We ran r²SCAN+U on a hexagonal CuBe3CoO5(11-21) slab (space group No. 186) (non-spin-polarized) (remark: may be polar) and found that its surface energy is 1.91 J/m2.
When Pb5Zr12N8 (space group P-6m2) is calculated with r2SCAN meta-GGA, the formation energy is -1.30 eV/atom.